Calculated properties

Calculations on CsI3 [Pnma] with r2SCAN+rVV10 yield a net moment of 0.00 μB/atom.
Calculations on Re3Se3SBr [P-1] with r2SCAN+rVV10 yield a net moment of 0.00 μB/atom.
Calculations on BeThN [Cmcm] with r2SCAN yield a net moment of 0.00 μB/atom.
Calculations on YNi2In [Pmma] with r2SCAN yield a net moment of 0.00 μB/atom.
With PBE, we obtain for RbTe [P-62m] a net moment of 0.00 μB/atom.
With r2SCAN, we obtain for BaAuGa [P213] a net moment of 0.00 μB/atom.
Calculations on Li5Mn7Ge4 [P-43m] with PBE yield a net moment of 0.12 μB/atom.
With r2SCAN, we obtain for YCo4Ge2 [P42/mnm] a net moment of 0.87 μB/atom.